Computed values

SiCl2N(C(CH3)(NCH3))(CH3) adsorbed on Sc/Si-terminated ScSi(010) (axes c < a < b) by rev-vdW-DF2 => N-Si bond length within the adsorbate 1.95 Å, longest Si-Cl bond length within the adsorbate 2.32 Å